## Ni on Mo's site beside a vacancy of S in free-standing monolayer 2H-MoS2
rev-vdW-DF2 results
stable charge state at midgap Fermi level: 0.00 e